Calculated properties

[r2SCAN] orthorhombic Ta4Ir5 (Immm, #71): E_form = -0.65 eV atom⁻¹
[r2SCAN] trigonal Er3RhZn2 (P-3m1, #164): E_form = -0.61 eV atom⁻¹
[r2SCAN] tetragonal CaAgGa6 (P4/mmm, #123): E_form = -0.25 eV atom⁻¹
[r2SCAN] ZrTaC2 (I41/amd): E_form = -0.87 eV atom⁻¹
[HSE06] Sm2Ti2O7 (Fd-3m): E_form = -3.45 eV atom⁻¹
[r2SCANh] cubic Ca6TiO8 (Fm-3m, #225): E_form = -3.29 eV atom⁻¹
[r2SCAN] Pd4In3 (R-3): E_form = -0.56 eV atom⁻¹
[HSEsol] monoclinic Ag5SbS4 (Cc, #9): E_form = -0.17 eV atom⁻¹
[r2SCAN+rVV10] tetragonal HfO2 (P42/nmc, #137): E_form = -3.82 eV atom⁻¹; vs lab value: HfO2 (monoclinic, P21/c): formation enthalpy = -1144.7 kJ/mol (298 K)
[vdW-DF-cx] Sb2OS2 (P4/nmm): E_form = -0.64 eV atom⁻¹
[r2SCAN] orthorhombic Sc2TiPt3 (Immm, #71): E_form = -1.23 eV atom⁻¹
[HSE06] tetragonal CuZn2GaS4 (I-42m, #121): E_form = -0.85 eV atom⁻¹
[r2SCAN+rVV10] orthorhombic Ge2Se3 (Pnma, #62): E_form = -0.18 eV atom⁻¹
[r2SCAN] Sc2BiS (R-3m): E_form = -1.39 eV atom⁻¹
[r2SCAN] monoclinic Mn4FeGe (C2/m, #12), without spin polarization: E_form = 0.47 eV atom⁻¹
[r2SCAN] Cu5Ge (R32): E_form = 0.01 eV atom⁻¹